With HSE06@PBE, we obtain for Tl12NFBr8 [P4/m] (+3% shear strain between [001] and [100]) a calculated lowest direct bandgap of 1.692 eV.
With PBE+SOC, we obtain for lithia (Li₂O) [Pn3̄m] a calculated lowest direct bandgap of 3.258 eV.
Calculations on Sn₂CO₆ [C222] (at 12 GPa) with optB88-vdW yield a calculated lowest direct bandgap of 1.541 eV.
With HSE06@PBE, we obtain for Li₇NbO₆ [R3] (+1% biaxial strain in the (10-10) plane) a calculated lowest direct bandgap of 6.076 eV.
With HSE06@PBE, we obtain for dicalcium stannate (Ca₂SnO₄) [Pbam] a calculated lowest direct bandgap of 4.524 eV. When Ca2SnO4 (Pbam) is measured, the band gap is 5.05 eV.
With r²SCAN, we obtain for zirconium oxide (ZrO₂) [P4₂/nmc] (-1.2% biaxial strain in the (001) plane) a calculated lowest direct bandgap of 4.864 eV. In experiments on ZrO2 (tetragonal, P42/nmc), the smallest direct gap is 5.87 eV (film, nanostructure, 5 nm layers in Al2O3 nanolaminate, Al2O3 absorption subtracted, optical transmission and reflection).
With PBE0, we obtain for Sn2SeTe [Amm2] (+1.5% biaxial strain in the (001) plane) (remark: doubtful) a calculated lowest direct bandgap of 1.265 eV.
With HSE06@PBE, we obtain for ordered WSe₁.₅Te₀.₅ [P3̄m1] (+5.4% shear strain between [1-100] and [11-20]) a calculated lowest direct bandgap of 1.808 eV.